1. IrHgSe4 (space group P2/m): RPA@r2SCAN (remark: doubtful: it includes the strain energy of another functional's geometry) formation energy per atom -0.19 eV per atom
2. Sc2CoCGe (space group C2/m): PBEsol formation energy per atom -0.55 eV per atom
3. FeCoSi (space group P6_3/mmc): mBEEF (remark: doubtful: it includes the strain energy of another functional's geometry) formation energy per atom -0.31 eV per atom
4. C2H3HgClN (space group P2_1/m): HSE06+D3(BJ) (remark: doubtful: it includes the strain energy of another functional's geometry) formation energy per atom 0.06 eV per atom
5. PdAgZnAl (space group F-43m): PET-OMat-S (machine-learned potential) formation energy per atom -0.40 eV per atom
6. Hg3AsI3 (space group Pm): HSE06 (remark: doubtful: it includes the strain energy of another functional's geometry) formation energy per atom -0.35 eV per atom
7. TaWCo4 (space group P-3m1): PET-OMat-S (machine-learned potential) formation energy per atom -0.11 eV per atom
8. Hf3Zr3CoSb2 (space group P-62m): PET-OMat-S (machine-learned potential) formation energy per atom -0.56 eV per atom
9. AlIn5Sb6 (space group P31m): PET-MAD-S 1.6 (machine-learned potential) formation energy per atom -0.23 eV per atom
10. Hf3Zr3Ge2Si (space group P-62m): PBEsol formation energy per atom -0.71 eV per atom
11. Mo2VS3Se3 (space group Cm): r2SCAN+D3(BJ) (remark: doubtful: it includes the strain energy of another functional's geometry) formation energy per atom -0.89 eV per atom
12. Cd6SSeTe4 (space group P-3m1): MACE-MPA-0 (machine-learned potential) formation energy per atom -0.35 eV per atom